Calculated properties

Calculations on a surface Si atom (bonded to 3 Si, and to Co of the adsorbate; 0.2 Å below the adsorbate-free surface's top heavy atom) beside intact adsorbed CoCp(CO)2 on bare Si(100) in the p(2×2) buckled-dimer reconstruction (coverage 0.85 per nm²) with r2SCAN+rVV10 (remark: partly dissociated, with a bond stretched by over 18%) yield a shortest Si–Si bond length of 2.36 Å, a maximum bond distance r_max(Si–Si) of 2.37 Å and a Si–Co bond length to the adsorbate of 2.32 Å. With DLPNO-CCSD(T)/CBS//B3LYP-D4 plus ωB97M-V/SMD solvation, we obtain for the aqueous oxidation of the Si-H bond of Si(SiH3)(CH3)(OH)-H (a cluster model of silicon with carbon) by HO2⁻ (3 further explicit waters, etchant at 1 mol/L, multistep oxidation) (remark: this method missed its lab check) a ΔGRC relative to isolated reactants (T = 25 °C) of -6.1 kJ mol⁻¹, a Gibbs free energy of the intermediate (adduct) relative to the separated reactants at 25 °C of 15.5 kJ mol⁻¹, a ΔG(TS2) vs. separated reactants (O–H formation, Si–H and O–O scission, H transfer, 25 °C) of 47.7 kJ mol⁻¹ and a Gibbs free energy of the product complex relative to the separated reactants at 25 °C of -449.4 kJ mol⁻¹. Calculations on F interstitial in 2:1:1 (In:Ga:Zn) amorphous In-Ga-Zn oxide (at a site where it rests at charge -1 as a fluoride ion, with F bonded to Zn at 1.96 Å, Zn at 2.03 Å, Fermi level at the conduction band minimum, against ½F2) with r2SCAN meta-GGA (remark: a learned potential made the glass; not checked against measurements; one site in one model) yield an E_f (q = -1) of -3.01 eV. With RPBE//rev-vdW-DF2, we obtain for CHNH₂* → NH₂* + CH* on Ir(111) precovered with 9.7 F atoms/nm² (1.03 nm² cell) an intrinsic activation energy of the surface step, from the adsorbed reactant of 1.45 eV, an activation barrier for the back reaction starting from separately adsorbed products of 1.06 eV and a ΔΔE_TS (covered − clean, each vs. gas phase) of -0.49 eV. With ωB97M(2)//PBE0-D3(BJ), we obtain for the gas-phase reaction GeCl3(OSiH3) → GeCl2(OSiH3) + Cl an enthalpy of bond dissociation at 298 K of 383.7 kJ mol⁻¹. With r2SCAN-D4//ωB97X-D3(BJ), we obtain for the gas-phase dissociation ScCl3(OMe2) → ScCl2(OMe2) + Cl (remark: not checked against measurements) a dissociation energy at 0 K of 5.29 eV. With DFT-LDA, we obtain for polar orthorhombic (Pca2_1) HfO₂, Y on 3.12% of cation sites, Sc on 3.12% of cation sites, compensating O vacancies on 1.56% of O sites (stress-free, one quasi-random Hf30YScO63 cell, uniform polarization reversal through the tetragonal structure) (remark: not checked against measurements) a barrier height for polarization switching of 58.8 meV per formula unit, an energy difference between the reversed and initial states at fixed dopant positions of 9.2 meV per formula unit and a half the switched polarization along c of 52.6 μC cm⁻². With DFT (PBEsol), we obtain for the calcium palladium germanide Ca₂Pd₂Ge (Fdd2) (r2SCAN structure, axes c < a < b) a ρ₀λ product along a (constant mean free path approximation) of 41.6 ×10⁻¹⁶ Ω m², a ρ₀λ product along b (constant mean free path approximation) of 30.3 ×10⁻¹⁶ Ω m², a (ρ₀λ)_c, constant mean free path of 96.7 ×10⁻¹⁶ Ω m² and a resistivity scaling figure of merit ρλ (constant-λ approximation, from orientation-averaged σ) of 44.5 ×10⁻¹⁶ Ω m². With scalar-relativistic r2SCAN, we obtain for the Ar–La pair (neutral atoms, isolated) (lowest electronic state found, positive if the La end is positive) a dipole moment at a separation of 1.2 Å of 3.95 D, a dipole moment at a separation of 1.3 Å of 1.41 D, a dipole moment at a separation of 1.4 Å of -0.84 D, a dipole moment at a separation of 1.5 Å of -1.00 D, a dipole moment at a separation of 1.6 Å of -0.29 D and a dipole moment at a separation of 1.8 Å of -0.01 D. Calculations on aqueous [FeCl3(OH)]²⁻ (tetrahedral, quintet) with B3LYP-D4/C-PCM with 12 explicit outer waters yield a mean distance from iron to the coordinated chlorine atoms of 2.398 Å, a ⟨r(Fe–OOH)⟩ of 1.932 Å, a H-bond count with outer waters (solute as donor) of 1 and a number of H-bonds accepted by the solute from the outer waters of 8. Calculations on cleavage on the (111) plane of Cu (Fm-3m) (cut between atomic planes 2.06 Å apart) with r2SCAN meta-GGA (remark: not checked against measurements) yield an ideal work of separation to form two surfaces relaxed with (1×1) periodicity of 3.14 J m-2, a rigid decohesion energy (sum over both surfaces, no relaxation) of 3.15 J m-2, a maximum traction under rigid separation of 22.4 GPa, a critical opening δc at peak cohesive stress of 0.45 Å and a rigid W_sep per broken bond of 0.36 eV. With CCSD(T)//ωB97X-D3(BJ), we obtain for gaseous Mo(CO)2(PH3) (name: dicarbonyl(phosphine)molybdenum) (remark: not checked against measurements) a vertical IE of 7.47 eV, a vertical electron affinity of 0.99 eV, an AEA of 1.08 eV and a vertical detachment energy of the anion of 1.07 eV. With HSE06 hybrid DFT, we obtain for vacancy-compensated Zn-doped wurtzite Al₀.₆₇Sc₀.₃₃N (Zn on 12.5% of cation sites, vacancies on 4.17% of N sites) (stress-free, one quasi-random Al26Sc16Zn6N46 cell, single domain) (remark: not checked against measurements) an e33 of 2.49 C/m², an e31 of -0.57 C/m², an e15 of -0.24 C/m² and an e31,f of -2.21 C/m². With r2SCAN+rVV10, we obtain for a top Hf atom (originally bonded to 5 F and 1 O) carrying 1 acac (the surface has 1 F fewer) on a-HfO₂ with 6.7 F/nm² (1.19 nm² cell) (remark: a state may be metastable; one patch of a glass that a learned potential made; the surface is metastable, as it has a lower form) a Bader charge of the Hf atom of 2.81 e, a total Bader charge of the ligands of -0.63 e, an outward displacement Δz of the hafnium atom of 0.14 Å, a length of the shortest bond between Hf and a surface atom of 1.98 Å and a number of surface bonds retained by the Hf atom of 5. Calculations on scission of the bond to F in gaseous CF₃CF=CH₂ yielding CH₂CFCF₂ (parent molecule: 2,3,3,3-tetrafluoropropene) with CCSD(T)//ωB97X-D3(BJ) (remark: not checked against measurements) yield a dissociation energy at 0 K of 5.06 eV. Calculations on the gas-phase reaction NbI5 + H2O → NbI4(OH) + HI with transition-state theory on CCSD(T)//PBE0-D3(BJ) (remark: not checked against measurements; the barrier from the reactants' complex may be much higher) yield a log10 of the rate per molecule in s⁻¹ at a co-reactant partial pressure of 100 Pa and 200 °C of -1.0, a log10 of the rate per molecule in s⁻¹ at a co-reactant partial pressure of 100 Pa and 300 °C of -0.3 and a log10 of the rate per molecule in s⁻¹ at a co-reactant partial pressure of 100 Pa and 400 °C of 0.1. Calculations on monoclinic ZrO₂, space group P21/c, doped with calcium (6.25% of cation sites) and containing 3.12% compensating oxygen vacancies (stress-free, one quasi-random Zr30Ca2O62 cell) with DFT-LDA (remark: not checked against measurements) yield a mean optical dielectric constant of 5.13. Calculations on a C atom (in C9H17HfN2; bonded to H, 2 C and Hf; one of 5 alike) of reacted HfCp(NMe2)3 (split into C9H17HfN2 (on Mo and O) and C2H6N (on Mo)) on Mo(110), with half a layer of O in threefold hollows (2×1) (coverage 0.89 per nm²) with RPBE ΔSCF on r2SCAN+rVV10 geometries (remark: not checked against measurements; other products may be lower) yield a core-level C 1s binding-energy shift (relative to C bonded to H, 2 C and Hf in gaseous HfCp(NMe2)3, after adding the adsorbate-free surface's work function) of -0.17 eV. With HSE06//r2SCAN+rVV10, we obtain for the reaction 1/2 O2(g) → O(surface) on bare 2×1-reconstructed diamond(100), dimers symmetric, following oxygen adsorption to 15.8 × 10¹⁴ cm⁻² (1.01 nm² cell) (remark: r2SCAN+rVV10 missed its lab check on metals; a rebuilt layer, which a real surface needn't reach; r2SCAN+rVV10's magnetism here may be an artefact) a mean reaction energy between zero coverage and this coverage of -2.86 eV and an interval-averaged reaction energy (coverage from 7.9/nm² to the current coverage) of -2.98 eV. With HSE06 ΔSCF on r2SCAN+rVV10 geometries, we obtain for a surface O atom (bonded to H and Si, and to In of the adsorbate; donating an H bond to O; 0.1 Å below the adsorbate-free surface's top heavy atom) beside intact adsorbed InCl3 on silanol-terminated SiO₂ (α-cristobalite, (101) face) with 4.9 single ≡Si–OH sites per nm² (coverage 0.61 per nm²) (remark: its lab check passed, but had no case like this) an O 1s binding energy (referenced to the vacuum level of the adsorbate-free surface, calibrated to one measured line) of 539.44 eV and a binding energy offset of the oxygen 1s photoemission peak from the substrate's own peak of 1.49 eV. With r2SCAN+rVV10, we obtain for diffusion of the Ti self-interstitial along the coincidence interface of C54 TiSi2(001) with two sheets of graphene (matched at 1:4 surface cells, rotated by 0.1°, graphene strained by -2.8% and -3.4%, with a the shortest axis and c the longest) (remark: the same calculation in r2SCAN missed its lab check; an idealized interface; the defect's lowest form includes an antisite, and might come apart) a ΔE_seg (reference: same defect in bulk TiSi₂, negative = segregation favored) of -3.64 eV. With r2SCAN+rVV10, we obtain for one Ag atom adsorbed on 6% biaxially tensile-strained free-standing pristine monolayer h-BN (where it lands) a Bader effective charge of Ag, positive for electron loss of 0.01 e, a Hirshfeld atomic spin moment, Ag of 0.82 μ_B, a total spin moment M_tot of 1 μ_B and a minimum Ag–B distance of 2.56 Å. Calculations on gaseous GaBr3 (name: gallium tribromide) with r2SCAN-D4//ωB97X-D3(BJ) (remark: this method's mean absolute error is over its lab check's limit) yield a vertical IE of 10.20 eV. With harmonic transition-state theory on rev-vdW-DF2, we obtain for the reaction cyclo[C(C)CCHC(CC)CHCH]* → CCHC(CC)CHCHCC* on Ru(0001) precovered with 9.8 O per nm² (1.02 nm² cell) (remark: this method missed its lab check on clean surfaces' barriers; the layer rearranges into a higher form than its reference, and a lower one may exist; an adsorbed state may be short-lived) a lg(k_rev/s⁻¹) at 300 °C of 6.3. Calculations on the aqueous cleavage of the Si-O bond of SiF2-O in the ring SiF2O(SiH2O)2 (a cluster model of strained SiO2) by HF2⁻ (3 further explicit waters, etchant at 1 mol/L, associative path) with ωB97M-V/SMD//B3LYP-D4 (remark: this method missed its lab check) yield a Gibbs free energy of the third intermediate (adduct) relative to the separated reactants at 25 °C of 6.8 kJ mol⁻¹, a Gibbs free energy of TS4 (Si–O cleavage and H transfer) relative to the separated reactants at 25 °C of 9.5 kJ mol⁻¹ and a Gibbs free energy of the product complex relative to the separated reactants at 25 °C of -36.7 kJ mol⁻¹. Calculations on the intermediate in the aqueous oxidation of the Ge-Ge bond of Ge(GeH3)(OH)2-GeH3 (a cluster model of germanium) by HOCl (3 further explicit waters, etchant at 1 mol/L, multistep oxidation; at this point: adduct) with B3LYP-D4/C-PCM yield an interatomic distance r(Ge-Ge) for the bond to the departing group of 2.447 Å. With ωB97M-V/SMD//B3LYP-D4 with no outer waters, we obtain for the uncharged aqueous species [GeF(OH)₃(H₂O)] (trigonal bipyramidal, singlet) a Ge-F bond order (Wiberg) of 0.54, a WBI_min(Ge–OH) of 0.75, a highest WBI among the Ge–OH bonds of 0.76 and a Ge–OH₂ bond order (Wiberg) of 0.29. With r2SCAN meta-GGA, we obtain for an H atom (of a hydroxyl; nearest O at 0.966 and 2.65 Å; its O has Ga at 1.89 Å (which has 4 O), Zn at 2.02 Å (4 O)) at an O vacancy holding two H (charge +2; as one H on metal and a hydroxyl; the missing O was bonded to 2 In and 1 Zn; nearest metals In at 2.0 Å, Zn at 2.5 Å, Zn at 2.8 Å, Zn at 3.7 Å and Ga at 4.0 Å) in amorphous InGaZnO4 of low density (4.75 g/cm³) (remark: such values missed their lab check, which had only other elements; a learned potential made the glass; includes a lasting rearrangement of the glass) a ²H QCC (C_Q) of 0.299 MHz and a η (EFG) of 0.05. With HISS, we obtain for N on O's site in amorphous In-Ga-Zn oxide (In:Ga:Zn = 1:3:2) (at an O site originally bonded to Ga at 1.82 Å, Ga at 1.83 Å, Zn at 1.99 Å) (remark: a learned potential made the glass; not checked against measurements, and a related check on crystals missed; a single hole may be bound too weakly; one site in one model) a correlation energy U including structural relaxation of 0.41 eV. With HSE06 hybrid DFT, we obtain for (C, O)-codoped wurtzite AlN (4.17% and 4.17% of anion sites, respectively) (stress-free, Al48C2N44O2 cell) (remark: the same calculation in r2SCAN+rVV10 missed its lab check) an electromechanical coupling coefficient k_t² of 7.8 %. Calculations on an O atom (of a hydroxyl; neighbours Ga at 1.94 Å (which has 5 O), Ga at 1.97 Å (5 O); H at 0.968 Å; 0.97 Å from the defect) at interstitial H (charge +1; as a hydroxyl; nearest metals Ga at 2.4 Å, Ga at 2.5 Å, Ga at 3.0 Å, Ga at 3.3 Å and Ga at 3.4 Å) in amorphous Ga2O3 (1 eV broadening, energy scale calibrated to ZnO's measured peak) with r2SCAN with a full core hole (remark: such values missed their lab check; a learned potential made the glass) yield an E_onset (O K-edge, σ = 0.25 Mb) of 534.08 eV, an O K-edge XAS centroid (528–548 eV) of 539.54 eV and an energy position E_max of the only O K-edge XAS maximum of 535.7 eV. Calculations on V_N at the a-type TED in aluminium nitride (P6₃mc) (Burgers vector 1/3⟨11-20⟩, line along [0001], glide plane (1-100), core structure: 4 ring, one defect per 10.0 Å of line) with r2SCAN meta-GGA (remark: this method missed its lab check in Si; may include the metastable core's own relaxation) yield a defect–dislocation binding energy at EF = EV + 0.56 eV, positive for attraction of 3.61 eV and a defect–dislocation binding energy at EF = EV + 3.09 eV, positive for attraction of 3.15 eV.